crystal; symmetry; method; remark; result
MoGd3O7; P2_12_12_1, #19; r²SCAN+U; -; "K/μ 1.82; v_l 5.34 km/s; v_t 3.01 km/s; average elastic wave velocity v_m 3.34 km/s; Θ_D 419 K; κ_min 1.1 W m-1 K-1"
Rh5BaSb3; Cmcm, #63; r2SCAN; -; "ω_p 2.10 eV; r.m.s. Fermi speed 2.67 ×10⁵ m/s; electrical resistivity times electron MFP 32.0 ×10⁻¹⁶ Ω m²; smallest principal plasma frequency 1.61 eV; largest principal plasma frequency 2.44 eV; product of bulk resistivity and mean free path (ρ_0λ) along the optimal axis 25.8 ×10⁻¹⁶ Ω m²"
Zn3Au2CuHf2Sc; Amm2, #38; r2SCAN; metallic, and in good metals electrons carry most of the heat; "K/μ 3.30; v_l 4.00 km/s; v_t 1.86 km/s; average elastic wave velocity v_m 2.09 km/s; Θ_D 242 K; κ_min 0.65 W m-1 K-1"
RuLa2; Pnma, #62; r2SCAN; -; E_form -0.32 eV atom⁻¹